Simulation summary

At the r2SCAN+rVV10 level, Al2SnGeS6 in Fdd2 shows a formation energy of -0.81 eV per atom.
According to r2SCAN meta-GGA, Zn2SeS in P-4m2 has a formation energy of -0.91 eV per atom.